[r²SCAN] Zr4RuPd intermetallic (P4/mmm, no. 123), (1 0 3)-oriented surface: surface energy = 1.7 J/m²
[r²SCAN] RbK2SmV2O8 (P-3m1, no. 164): volume = 17 Å³ per atom
[r²SCAN] terbium gallium sulfide Tb4GaS3 (Pm-3m, no. 221): shear modulus = 57 GPa, Young's modulus = 142 GPa
[HSE06 (on a learned potential's structures, which DFT didn't relax again where its forces were small, with any size correction from that potential's own relaxations, and in HSE06's lattice)] Sm2MnRhO6 (P21/c): migration barrier for interstitial Cu along the easiest path, by HSE06 = 1.009 eV
[r²SCAN] Pr2VO4(AsO4) (I-4m2): density = 5.03 g/cm³, energy above competing phases = 3 meV/atom
[r²SCAN] silver hafnium telluride Ag3HfTe4 (P-43m, no. 215): net moment = 0.0 μB per atom
[r2SCAN+rVV10] MnSb7As24Te48 (Cm, no. 8): density = 5.92 g/cm³, energy above competing phases = 27 meV/atom, cohesive energy = 2.73 eV/atom, states at Fermi level = 0.16 per eV per atom
[r²SCAN] yttrium bismuth niobium oxide Y12Bi3NbO28 (C2/m, no. 12), (2 0 1)-oriented surface: surface energy = 1.0 J/m²